Simulation summary

Calculations on 30 nm of Ge with 1×10²⁰ cm⁻³ P on 1×10¹⁶ cm⁻³ Ga, after 0.1 s at 780 °C with VASP (LDA) yield a surface active concentration C_act of 6.41 10¹⁹ cm⁻³.

With r²SCAN solubility by mass action in a pair-diffusion simulation, we obtain for Si:P (32 nm, 1×10²¹ cm⁻³) on Si:B (1×10¹⁸ cm⁻³) annealed 0.007 s at 1250 °C a surface active concentration C_act of 33.8 10¹⁹ cm⁻³.